Computed values

orthorhombic HfO2 in Pca2_1, no. 29, La_Hf, charge 0, spin 1/2, about C1 symmetry, nucleus: Hf with 7 O at 2.02 to 2.25 Å, 2.1 Å from the atom with the most spin, mean of 2 alike | DD-PBE0 on HSE06 geometries (remark: a lower, rearranged state exists; the electron may be partly the host's own; the isotropic part lacks core polarization) | ¹⁷⁷Hf isotropic hyperfine parameter a_iso -23.4 MHz | dipolar ¹⁷⁷Hf hyperfine coupling constant T (A∥ = a_iso + 2T) -0.93 MHz